Task: estimate the r2SCAN with spin–orbit coupling result for Ba₂F₈Sr (space group C2/m, #12).
Answer: magnetic anisotropy constant 0.037 MJ/m³ and magnetic anisotropy energy 0.010 meV per magnetic atom

Task: estimate the r2SCAN+U result for F₆InMnTl (space group P-31c, #163).
Answer: mean Bader basin volume (Tl) 32.2 Å³, mean Bader basin volume (Mn) 10.3 Å³, mean Bader basin volume (In) 11.5 Å³ and mean Bader basin volume (F) 17.0 Å³

Task: estimate the r2SCAN+rVV10 result for Ga2SBr2 (space group P21/m).
Answer: nearest neighbours (Ga–S) 2.20 Å and nearest neighbours (Ga–Br) 2.52 Å

Q: What does r²SCAN give for RhSi₃Ti₃ (space group Cmcm, #63)?
A: The volume is 14.7 Å³/atom.

Task: estimate the r2SCAN+U result for Cl₂I₄NaU (space group C2, #5).
Answer: electron density of states mass 11 m_e, effective density of conduction states at 300 K 8.8e+20 per cm³, distance to the next conduction band of its spin 0.04 eV, hole mass 2.6 m_e, hole density of states mass 6.8 m_e and effective density of valence states at 300 K 4.4e+20 per cm³

Q: What does r2SCAN+rVV10 give for Br₆SrZn₂ (space group C2/c, #15)?
A: The volume is 31.7 Å³/atom.

Task: estimate the r²SCAN result for LaMnNiC2 (space group I-4m2).
Answer: colour CIELAB (L*) 77, colour CIELAB (a*) -6, colour CIELAB (b*) 3 and colour CIELAB (C*) 7

Task: estimate the r2SCAN shifted to the HSE06 gap result for Ca4AsNSe (space group I4mm).
Answer: calculated onset above band gap 0.34 eV, onset of direct absorption at 10 per μm 3.01 eV, direct absorption at 589 nm 0.47 per μm and efficiency of an ideal solar cell 0.5 μm thick by direct absorption 15.0 %

Task: estimate the r²SCAN result for IrNi₄Sn (space group C2/m, #12).
Answer: electrons per atom (filled shells, Sn 5p) 3.0 and band centre from the Fermi level (filled shells, Sn 5p) -4.86 eV

Task: estimate the r2SCAN+U result for Ba₂CoLa₂O₁₂Te₂ (space group R-3, #148).
Answer: electron mass (in the ab plane) 0.68 m_e and electron mass (along c) 3.2 m_e

Q: What does r²SCAN give for Mg4ZnIn5 (space group P-1)?
A: The electrons per atom (filled shells, Zn 3d) is 10, the band centre from the Fermi level (filled shells, Zn 3d) is -7.51 eV, the electrons per atom (filled shells, In 5s) is 1.4, the band centre from the Fermi level (filled shells, In 5s) is -5.30 eV, the electrons per atom (filled shells, In 5p) is 2.6 and the band centre from the Fermi level (filled shells, In 5p) is -3.21 eV.

Q: What does r²SCAN give for Pd₂Sc (space group Pnma, #62)?
A: The states at the Fermi level is 0.41 per eV per atom.

Task: estimate the r2SCAN+rVV10 result for CsNaTe₃Ti (space group C2/c, #15).
Answer: field gradient Vzz (Cs) -3.57 ×10²¹ V/m², field gradient's asymmetry (Cs) 0.89, quadrupole coupling size (Cs) 0.296 MHz, highest NQR line (Cs) 0.058 MHz, field gradient Vzz (Na) 0.17 ×10²¹ V/m² and field gradient's asymmetry (Na) 0.07

Q: What does r²SCAN give for melilite-type Ge₂O₇Sr₂Zn?
A: The bulk modulus is 86 GPa.

Task: estimate the r2SCAN+rVV10 result for Bi₂CaO₄ (space group C2/m, #12).
Answer: field gradient Vzz (Ca) 4.83 ×10²¹ V/m², field gradient's asymmetry (Ca) 0.74, quadrupole coupling size (Ca) 4.76 MHz, highest NQR line (Ca) 0.960 MHz, field gradient Vzz (Bi) -55.0 ×10²¹ V/m² and field gradient's asymmetry (Bi) 0.31

Q: What does r²SCAN give for BaRuSn₄ (space group I4/mcm, #140)?
A: The reflectance (450 nm) is 44 %, the reflectance (550 nm) is 36 %, the reflectance (633 nm) is 36 % and the reflectance (650 nm) is 36 %.

Q: What does r2SCAN+rVV10 give for BaPdScTe₃ (space group P2₁/m, #11)?
A: The plasma frequency is 1.61 eV, the rms Fermi velocity is 3.15 ×10⁵ m/s, the resistivity times mean free path is 61.3 ×10⁻¹⁶ Ω m², the lowest plasma frequency is 0.81 eV, the highest plasma frequency is 2.43 eV and the resistivity times mean free path along best axis is 28.2 ×10⁻¹⁶ Ω m².

Task: estimate the r2SCAN+rVV10 result for YZrTe3 (space group C2/m).
Answer: volume 30.9 Å³/atom

Task: estimate the r²SCAN result for Co₂IrV (space group P4/mmm, #123).
Answer: unscreened plasma energy of free electrons 4.54 eV, least unscreened plasma energy over polarisations 4.47 eV, sunlight absorbed by an opaque piece 33 %, daylight through a 10 nm film 8 %, width of hyperbolic range 0.00 eV and mean interband ε2 from 800 to 2500 nm 54

Task: estimate the r2SCAN+U+rVV10 shifted to the HSE06 gap result for F₂H₆MnN₂ (space group C2/m, #12).
Answer: refractive index at 589 nm (along b) 1.53, refractive index at 589 nm (at 15° from a) 1.54 and refractive index at 589 nm (at 25° from c) 1.55

Q: What does r²SCAN give for CuMg₂Y₂ (space group Ibam, #72)?
A: The bulk modulus is 48 GPa.

Task: estimate the r²SCAN result for Ce4ON3 (space group Cmmm).
Answer: electrons per atom (filled shells, Ce 5d) 1.6, band centre from the Fermi level (filled shells, Ce 5d) -2.82 eV, electrons per atom (filled shells, Ce 4f) 1.1, band centre from the Fermi level (filled shells, Ce 4f) -0.77 eV, electrons per atom (filled shells, O 2p) 4.7 and band centre from the Fermi level (filled shells, O 2p) -5.15 eV

Q: What does r2SCAN+rVV10 give for I₄MgS₈Sb₆ (space group P-1, #2)?
A: The band centre from the valence band top (filled shells, I 5p) is -1.52 eV.

Task: estimate the r2SCAN+rVV10 result for Br₅HgTl (space group C2/c, #15).
Answer: formation energy -0.47 eV/atom